HSEsol run on YScAgCu (space group P4mm), (110) surface, 11.9 Å film finished: computed Eg = 0.0 eV
SOGGA run on InSn2Br5 (space group Fmmm), Zn substituting for In, 1 in 4 (remark: doubtful) finished: total spin magnetic moment of the cell = 1.002 Bohr magnetons
PBEsol run on Pt2CoFe (space group Cm) finished: formation energy from the elements = -0.1 eV per atom
PET-OMat-S (machine-learned potential) run on NdFe2Si2 (space group I4/mmm), (101) surface, 3.7 Å film finished: surface energy per unit area = 1.9 J m⁻²
HISS run on copper molybdate (CuMoO4) (space group Cmcm), (110) surface plane, d_slab = 14.4 Å finished: IP = 6.7 eV
PBEsol run on zinc-blende GaP (space group F-43m), Cr substituting for Ga, 1 in 27 finished: total spin magnetic moment of the cell = 3 Bohr magnetons, highest spin magnetic moment among all atomic sites = 2.580 Bohr magnetons
MACE-MPA-0 (machine-learned potential) run on SnHgCu2Te4 (space group I-42m), Au_Sn, 1 out of 4 finished: substitution energy E_sub = 0.9 eV
r2SCAN run on Bi2Si3O9 (space group P63/m), Se substituting for O (next to 2 Si), 1 in 18 finished: substitution energy E_sub = 5.1 eV
HSE06 run on Zn2Pd8Sb (space group C2/m), (110) surface plane, d_slab = 7.7 Å (remark: doubtful: it includes the strain energy of another functional's geometry) finished: surface energy per unit area = 1.4 J m⁻²
r2SCAN+D3(BJ) run on MoTaS3Se (space group Pmc21), 2D sheet, 2-layer-thick film finished: electronic density of states near the Fermi level (within about 0.2 eV) = 0.382 states/eV per atom
HSE06 run on InCu2ScO4 (space group C2/m), Cd_Cu (site 2 of 3), 1 out of 8 finished: computed widest gap in the density of states around EF = 1.596 eV, computed energy separation between the highest filled and lowest empty states = 0.000 eV
HSE06 run on Zn5Cu4Ba2 (space group C2/m), (100) surface plane, d_slab = 5.1 Å finished: work function = 2.1 eV
r2SCAN run on Ga3In4Sb7 (space group Imm2), Ti_In (site 1 of 4), 1 out of 8 finished: lattice constant a = 4.481 Å, b = 4.482 Å, unit-cell parameter c = 44.91 Å, avg. dopant–NN distance (4 neighbors) = 2.741 Å, relative change in volume per atom = -0.664 %
MACE-MPA-0 (machine-learned potential) run on PdCoTi4 (space group P4/mmm) (remark: doubtful: it relaxed to a cell whose proportions differ from the given one's by over 8%) finished: lowest q = 0 optical phonon frequency ν_opt (minus sign if imaginary) = 94.45 1/cm
HSE06 run on GaNi6Ta (space group P4/mmm), W_Ta, 1 out of 4 finished: substitution energy E_sub = 1.8 eV
PET-OMat-S (machine-learned potential) run on Os2YSi2 (space group I4/mmm), (100) surface plane, d_slab = 6.2 Å finished: surface energy per unit area = 2.3 J m⁻²